Computed values

| Formula | Symmetry | System | Theory | Remark | Result |
|---|---|---|---|---|---|
| ruthenium monosilicide (RuSi) | Pm-3m | manganese-on-silicon substitution, element-rich limits at μi = μi(pure element) or where a vacancy formation energy reaches zero, other compounds neglected | RPBE on r²SCAN geometries | not checked against measurements; may not be converged with the cell's size | Mn impurity formation energy in the Ru-rich limit, referenced to bulk Mn -0.07 eV; Mn impurity formation energy in the Si-rich limit, referenced to bulk Mn 0.40 eV |
| tungsten monocarbide (WC) | P-6m2 | He at a vacancy trap on the C sublattice, He neighbors: 4 W + 1 C, incl. vacancy formation energy, μ(He) from He(g), μ(C) from elemental C | r²SCAN+rVV10 on rescaled r²SCAN geometries | not checked against measurements | heat of solution without zero-point correction 6.54 eV; impurity solution energy after r2SCAN zero-point correction 6.63 eV |
| Nb2N | P-31m | Rh on Nb's site, rich limits set by the pure elements or spontaneous vacancies, ignoring other compounds | RPBE on r²SCAN geometries | not checked against measurements | Rh impurity formation energy in the Nb-rich limit, referenced to bulk Rh 2.01 eV; Rh impurity formation energy in the N-rich limit, referenced to bulk Rh 0.79 eV |
| columbium carbide (NbC) | Fm-3m | nickel-on-carbon substitution | optB86b-vdW on r²SCAN geometries | not checked against measurements | heat of solution of nickel (references: bulk Ni, diamond-phase carbon) 1.79 eV |